DFT results

gaseous Pt2(CO)2Cl4 in the saturated vapor over solid Pt2(CO)2Cl4, molecular crystal, space group P42/m, 2 formula units per primitive cell; r2SCAN-D4//rev-vdW-DF2 (remark: the same calculation in rev-vdW-DF2 missed its lab check on differences between like compounds; melting and decomposition are ignored; this method overstates metal-organics' vapor pressures, on average over tenfold); mole fraction in the saturated vapor at a total pressure of 1 Torr: 1
zirconium-doped, cation-deficient Zn₀.₆₇Mg₀.₃₃O, hexagonal BN-like polymorph with planarity enforced, 4.17% dopant and 4.17% compensating vacancies on cation sites, stress-free, one quasi-random Zn28Mg16Zr2O48 cell; HSE06 on r2SCAN+rVV10 geometries (remark: this method missed its lab check); calculated electronic band gap (counting any defect levels): 3.29 eV
surface reaction Pt(CH₂CHCH₂)(ads) + O(ads) → Pt(CH₂CCH₂)(ads) + OH(ads) on Pt(111); optB88-vdW//rev-vdW-DF2 (remark: the same calculation in rev-vdW-DF2 missed its lab check); ΔE‡ from the separately adsorbed reactants: 1.45 eV
w-AlN, nearest-neighbor Zn_Al–Zn_Al pair, charge -1, spin 1/2, about Cs symmetry, nucleus: Al with 4 N at 1.87 to 1.91 Å, 4.36 Å from the atom with the most spin, mean of 2 alike; PBEsol on HSE06 geometries (remark: the isotropic part lacks core polarization); ²⁷Al isotropic hyperfine coupling constant: -4.52 MHz; ²⁷Al anisotropic hyperfine constant b (A∥ = a + 2b): 0.61 MHz
amorphous In-Ga-Zn oxide (In:Ga:Zn = 1:3:6), Zn atom (bonded to 4 O at 1.93 to 2.00 Å), defect-free, quenched sample 5; DFT-r2SCAN (remark: such values missed their lab check; a learned potential made the glass); zinc-67 quadrupolar coupling C_Q: 19.9 MHz; electric field gradient asymmetry parameter: 0.35
amorphous 10:1:1 indium-gallium-zinc oxide, In atom (neighbours O at 2.05, 2.06, 2.13, 2.24 and 2.25 Å; nearest metal In at 3.10 Å; 3.58 Å from the defect) at an O vacancy (charge +2; the missing O was bonded to 2 In and 1 Ga; nearest metals Ga at 1.3 Å, In at 2.4 Å, In at 2.5 Å, Zn at 2.9 Å and In at 3.3 Å); HSE06 on r2SCAN geometries (remark: such values missed their lab check, which had only other elements; a learned potential made the glass; includes a lasting rearrangement of the glass); ¹¹⁵In nuclear quadrupole coupling constant (C_Q): 299 MHz; electric field gradient asymmetry parameter: 0.32
ZrCl₄* + AlH₂* → AlH₂Cl* + ZrCl₃* on the Al-terminated (110) surface of D0₂₃ ZrAl₃; harmonic transition-state theory on optB88-vdW//rev-vdW-DF2 (remark: the same calculation in rev-vdW-DF2 missed its lab check on barriers); log₁₀(k1/s⁻¹), forward step, per site with θ = 1 for each adsorbed reactant, T = 200 °C: 7.6; log₁₀(k1/s⁻¹), forward step, per site with θ = 1 for each adsorbed reactant, T = 300 °C: 8.5; log₁₀(k1/s⁻¹), forward step, per site with θ = 1 for each adsorbed reactant, T = 400 °C: 9.1; log10 of the reverse rate constant in s⁻¹ at 300 °C, per site at unit coverages: 11.0
La-doped HfO₂/SiO₂ gate stack on Si(001), O atom (bonded to 1 Si at 1.59 Å and 1 La at 2.25 Å with an angle of 143°; 3.7 Å from the defect's centre; 0.6 Å into the amorphous SiO2 from the SiO2/HfO2 interface nearest the channel's upper face) at an O vacancy with added H (charge +1; at the SiO2/HfO2 interface nearest the channel's upper face) in a stack; HSE06 ΔSCF (remark: atoms' shifts narrowly missed their lab check; one small model of the interface; includes a wider rearrangement of the stack; atoms move off their sites); ΔEB(O 1s) relative to the same atom in the defect-free system: -2.05 eV
a shorted capacitor of polar (Pca21) Hf0.5Zr0.5O2 (111) between Ir(111) electrodes, 6 cation planes thick, ordered alloy, fcc Ir strained to fit the film, abrupt single-domain model, polarization counted from cubic fluorite, with 1/2 O added and 1/2 H added for each outermost cation at its top interface; LDA on r2SCAN+rVV10 geometries (remark: not checked against measurements; such voltages were far off in lab checks, mostly with the wrong sign); built-in potential difference at zero D field (electron SBH, top minus bottom): 0.38 V
dissociation of adsorbed HCHO into adsorbed HCO and H on CH₂CHCH₂-precovered Ru(0001) (2.9 CH₂CHCH₂ per nm²), 1.02 nm² cell; harmonic transition-state theory on RPBE//rev-vdW-DF2 (remark: an adsorbed state may be short-lived); log10 of the reverse rate constant in s⁻¹ at 300 °C, per site at unit coverages: 9.0
orthorhombic Sb₂S₃, P_Sb center, on the 4c site with 6 S neighbours at a mean 2.84 Å, with the pure elements as reservoirs; DFT-HSE06 (remark: a lower state may be missing; not checked against measurements); formation energy for EF in the middle of the band gap: 0.57 eV; defect charge state q (EF at midgap): 0.00 e; formation energy at the VBM for charge state +2: -0.44 eV; formation energy at the VBM for charge state 0: 0.57 eV; formation energy at the VBM for charge state -2: 3.69 eV
non-crystalline In-Ga oxide of metal composition In:Ga = 1:5, O atom (neighbours Ga at 1.90 Å (which has 4 O), Ga at 1.98 Å (4 O), Ga at 2.01 Å (4 O); 1.87 Å from the defect) at an O vacancy (charge +2; the missing O was bonded to 3 Ga; nearest metals Ga at 1.8 Å, Ga at 1.9 Å, Ga at 3.3 Å, Ga at 3.5 Å and Ga at 3.6 Å); HSE06 on r2SCAN geometries (remark: such values missed their lab check; a learned potential made the glass; includes a lasting rearrangement of the glass); C_Q(¹⁷O): 7.73 MHz; electric field gradient asymmetry parameter: 0.33
the product complex of the gas-phase silylation Ta(CH3O)5 + SiH4 → Ta(CH3O)4(SiH3) + CH3OH, singlet; ωB97X-D3(BJ); molar entropy at 298 K and 1 bar referenced to the isolated reactants: -140.1 J/(mol K); Hirshfeld charge of the first reactant fragment: 0.07 e
CH₃/monoclinic HfO₂(1̄11) adsorption system, bare surface, coverage 0.76 per nm², intact; r2SCAN+rVV10; net Bader charge of the adsorbate: 0.03 e; vacuum-level change caused by the adsorbate: -0.24 eV; adsorbate spin magnetic moment from Hirshfeld partitioning (absolute value): 0.81 Bohr magnetons
Q³ α-cristobalite SiO₂(101) surface (4.9 SiOH nm⁻²), band of the Si-H stretch of SiH2 bonded to N and O (2 modes per cell) at the reacting site after the step O-SiMe3* + SiH2(NEt2)2 → O-SiH2(NEt2)* + SiMe3(NEt2) (earlier: SiMe3(NMe2) binds at O-H and loses NMe2 as HNMe2), 1.6 nm² cell; r2SCAN+rVV10 (remark: the product may have lower forms); bond length averaged over the stretching bonds: 1.482 Å; bond-parallel Cartesian force constant k∥ between the two bonded atoms: 16.6 eV/Å²
HfS2 (P-3m1) with Br on 2.08% of the S sites (6.2×10²⁰ cm⁻³), bulk layered crystal, periodic array of neutral dopants, at the undoped r2SCAN+rVV10 lattice, no spin-orbit coupling; HSE06 on r2SCAN+rVV10 geometries (remark: this method missed its lab check); rigid-band electron optical effective mass of the undoped host at equal carrier density: 0.663 m_e; unscreened plasma energy of the undoped host in the rigid-band approximation at the same electron concentration: 1.14 eV